Computed values

Task: estimate the optB88-vdW//rev-vdW-DF2 result for an adlayer of CH on Ir(111) (1.03 nm² cell).
Answer: mean formation energy per adsorbate (13.6 per nm², against CH4(g) and H2(g)) 1.12 eV and mean formation energy per adsorbate (15.5 per nm², against CH4(g) and H2(g)) 1.27 eV

Q: What does r²SCAN+rVV10//rev-vdW-DF2 give for N/NiSi₂(111) adlayer system with atomic N on the Si termination (1.15 nm² cell) (remark: not checked against measurements; the surface itself rearranges; lies above a mixture of thinner and denser layers in rev-vdW-DF2; may be far too high, as forms that rebuild the surface were set aside)?
A: The mean formation energy per adsorbate (3.5 per nm², against N2(g)) is 0.18 eV and the mean formation energy per adsorbate (7.8 per nm², against N2(g)) is -0.16 eV.

Q: What does r²SCAN+rVV10//rev-vdW-DF2 give for an adlayer of atomic Si on Si-terminated hexagonal MoSi2(10-11) (1.07 nm² cell) (remark: not checked against measurements; lies above a mixture of thinner and denser layers in rev-vdW-DF2)?
A: The mean formation energy per adsorbate (13.1 per nm², against SiH4(g) and H2(g)) is -0.06 eV.

Task: estimate the RPBE//rev-vdW-DF2 result for an adlayer of SiH3 on Pt(111) (1.29 nm² cell).
Answer: mean formation energy per adsorbate (0.8 per nm², against SiH4(g) and H2(g)) -0.75 eV, mean formation energy per adsorbate (1.6 per nm², against SiH4(g) and H2(g)) -0.75 eV, mean formation energy per adsorbate (2.3 per nm², against SiH4(g) and H2(g)) -0.74 eV and mean formation energy per adsorbate (3.1 per nm², against SiH4(g) and H2(g)) -0.74 eV